Simulation summary

* ZrNiSi (zirconium nickel silicide) (Imma): HSE elastic Debye temperature 537.4 K
* HfTaAlC (hafnium tantalum aluminum carbide) (P-6m2), cell parameters taken from TiTaAlC: r²SCAN density of states within about 0.2 eV of the Fermi level 0.294 states/eV per atom
* GaAl4N2As3 (I-4m2): LC-ωPBE volume 16 Å³ per atom
* intermetallic CuAuIn4 (P4/mmm): r²SCAN density 8.939 g/cm³, mean distance to the nearest neighbour 2.754 Å, mean distance from Au to its 8 nearest neighbours 2.846 Å, mean distance from Cu to its 8 nearest neighbours 2.736 Å